Calculated properties

r2SCAN meta-GGA predicts that LiFe4Se4 (space group Cmm2) has a calculated density of 4.91 g/cm^3 and an energy of cohesion of 3.83 eV per atom.
vdW-DF-cx predicts that PbLaO5N (space group No. 8) has a calculated density of 6.06 g/cm^3 and an energy above the convex hull of competing phases of 43 meV per atom.
r2SCAN+rVV10 predicts that Hg3BaSe4 (space group No. 23) has a calculated density of 7.47 g/cm^3, an energy above the convex hull of competing phases of 11 meV per atom and an energy of cohesion of 2.71 eV per atom.
DFT (PBE) gives Cu2LaO4 (space group No. 88) a calculated density of 6.33 g/cm^3, an energy above the convex hull of competing phases of -12 meV per atom, an energy of cohesion of 5.02 eV per atom and a N(EF) of 0.13 per eV per atom.
r2SCAN meta-GGA gives VCa2O4Cl (space group No. 57) a calculated density of 3.09 g/cm^3, an energy above the convex hull of competing phases of -15 meV per atom and an energy of cohesion of 5.77 eV per atom. In the lab, it shows a density of 3.06 g/cm³ (spodiosite type, orthorhombic, directly measured density).
r2SCAN+rVV10 gives PaOBr3 (space group No. 12) a calculated density of 5.62 g/cm^3, an energy above the convex hull of competing phases of -34 meV per atom and an energy of cohesion of 5.10 eV per atom.
r2SCAN meta-GGA predicts that LuP3O9 (space group No. 155) has a calculated density of 2.71 g/cm^3, an energy above the convex hull of competing phases of 21 meV per atom and an energy of cohesion of 5.78 eV per atom.
r2SCAN meta-GGA predicts that Sn2MnLu6 (space group No. 189) has a calculated density of 9.51 g/cm^3, an energy above the convex hull of competing phases of 20 meV per atom, an energy of cohesion of 4.41 eV per atom and a N(EF) of 0.54 per eV per atom.
r2SCAN meta-GGA predicts that AgBaNaC4 (space group No. 160) has a calculated density of 2.76 g/cm^3 and an energy of cohesion of 4.90 eV per atom.
r2SCAN+rVV10 predicts that RuPdF7 (space group No. 11) has a calculated density of 4.39 g/cm^3, an energy above the convex hull of competing phases of 48 meV per atom and an energy of cohesion of 3.65 eV per atom.
DFT (PBE) gives Cr6CSb2N (space group No. 225) a calculated density of 7.75 g/cm^3, an energy above the convex hull of competing phases of 167 meV per atom, an energy of cohesion of 4.31 eV per atom and a N(EF) of 1.07 per eV per atom.
r2SCAN+U predicts that Cs2MnWO6 (space group P-6m2) has a calculated density of 5.44 g/cm^3 and an energy above the convex hull of competing phases of 169 meV per atom.
r2SCAN+rVV10 gives Sc2BC2 (space group No. 139) a calculated density of 3.52 g/cm^3, an energy above the convex hull of competing phases of -23 meV per atom, an energy of cohesion of 6.75 eV per atom and a N(EF) of 0.34 per eV per atom.
r2SCAN+U predicts that CoKO2 (space group No. 123) has a calculated density of 3.76 g/cm^3, an energy above the convex hull of competing phases of 267 meV per atom and a N(EF) of 0.17 per eV per atom. In experiments on CoKO2 (tetragonal, P4/nmm), the density is 3.65 g/cm³ (powder, directly measured, not X-ray density).
r2SCAN meta-GGA predicts that kyawthuite (BiSbO4) has a calculated density of 8.31 g/cm^3 and an energy of cohesion of 4.21 eV per atom.
r2SCAN meta-GGA gives BiSc (space group No. 194) (NM calculation) a calculated density of 7.62 g/cm^3, an energy of cohesion of 4.01 eV per atom and a N(EF) of 0.20 per eV per atom.
r2SCAN meta-GGA gives BaYTa2N5 (space group P4/mmm) a calculated density of 8.68 g/cm^3, an energy of cohesion of 6.60 eV per atom and a N(EF) of 0.06 per eV per atom.
HSE06 hybrid DFT predicts that KCoF4 (space group R3m) has a calculated density of 3.39 g/cm^3 and an energy above the convex hull of competing phases of 74 meV per atom.
r2SCAN+U+rVV10 predicts that Fe2Cs3Cl9 (space group No. 194) has a calculated density of 3.47 g/cm^3 and an energy above the convex hull of competing phases of -47 meV per atom.
r2SCAN+U predicts that Fe2CaNa2O5 (space group No. 2) has a calculated density of 4.12 g/cm^3 and an energy above the convex hull of competing phases of 57 meV per atom.
r2SCAN meta-GGA predicts that Fe3Tl5O7 (space group No. 1) has a calculated density of 7.22 g/cm^3.
r2SCAN meta-GGA predicts that ZrU3N4S2 (space group No. 164) has a calculated density of 9.33 g/cm^3, an energy above the convex hull of competing phases of 25 meV per atom, an energy of cohesion of 6.60 eV per atom and a N(EF) of 0.36 per eV per atom.
r2SCAN meta-GGA predicts that double perovskite ScNaCs2F6 (NM calculation) has a calculated density of 4.33 g/cm^3 and an energy of cohesion of 4.76 eV per atom.
r2SCAN meta-GGA gives L21 InCu2Sc a calculated density of 7.40 g/cm^3, an energy above the convex hull of competing phases of 7 meV per atom, an energy of cohesion of 3.91 eV per atom and a N(EF) of 0.36 per eV per atom.